Calculated properties

| formula | space group | system | theory | remark | enthalpy of formation [eV atom⁻¹] |
|---|---|---|---|---|---|
| HfTa₂Te₆ | C2/m | - | r2SCAN+D3(BJ) | - | -0.57 |
| SrAgZn₂In | Imm2 | - | optPBE-vdW | doubtful: it includes the strain energy of another functional's geometry | -0.26 |
| Ti₈PbSi₃N₄ | R3̄m | - | r2SCAN | - | -1.12 |
| Pt₃Ag₅ | Cmmm | - | PBEsol | - | 0.04 |
| Ca₃Ga₄Si₂ | C2/m | - | HSE06 | doubtful: it includes the strain energy of another functional's geometry | -0.49 |
| Pt6Ir4AlCo | Amm2 | - | LDA | not the ground state; doubtful: it includes the strain energy of another functional's geometry | -0.08 |
| BaSrRh₆Zn₄ | P6/mmm | - | LDA | doubtful: it includes the strain energy of another functional's geometry | -0.28 |
| Fr₂NaAsBr₆ | Fm3̄m | - | PET-MAD-S 1.6+D3(BJ) (machine-learned potential) | - | -1.60 |
| K2MnF5 | P4/mmm | - | r2SCAN | not the ground state | -3.01 |
| Cr3Rh5 | Amm2 | - | optB86b-vdW | doubtful: it includes the strain energy of another functional's geometry | -0.03 |
| In₄Ga₃BSb₈ | P3m1 | - | r2SCAN+rVV10 | doubtful: it includes the strain energy of another functional's geometry | -0.03 |
| FeCo₉ | P6̄m2 | - | rVV10 | doubtful: it includes the strain energy of another functional's geometry | 0.03 |
| Sr₂MgBiP | Cmc2₁ | - | PBEsol | - | -0.92 |
| La4AsPSe2 | C2 | - | PET-OMAD-S (machine-learned potential) | - | -1.72 |
| YScSb₂ | Pmmn | - | HSE06 | doubtful: it includes the strain energy of another functional's geometry | -1.26 |
| Sb₄CuNiC₂S₄ | Cm | - | r2SCAN | doubtful: it includes the strain energy of another functional's geometry | 0.38 |
| Cs₂PbSnGeTe₄ | Cm | - | HSE06 | - | -0.61 |
| Co3In2O8 | C2/m | - | r2SCAN+rVV10 | doubtful: it includes the strain energy of another functional's geometry | -1.54 |
| Cs2In2As2O | C2/m | - | MACE-MPA-0 (machine-learned potential) | - | -0.77 |
| Y₅PtTe₄ | I4/mmm | - | r2SCAN+D3(BJ) | - | -1.51 |
| VMo₃Ga₂C₂ | P3m1 | - | PBEsol | - | -0.30 |
| ZrGeSSe₃ | Cmc2₁ | 2D sheet, 1L nanosheet | r2SCAN | doubtful: it includes the strain energy of another functional's geometry | -0.92 |
| Na₂SrO₂ | P3̄m1 | - | rev-vdW-DF2 | doubtful: it includes the strain energy of another functional's geometry | -1.99 |
| BaMnP₂O₇ | P1̄ | - | PBEsol | - | -2.46 |